Simulation summary

Formula	Symmetry	Functional	Calculated E_g^dir [eV]
BeHgMgS₃	Imm2	mTASK	2.933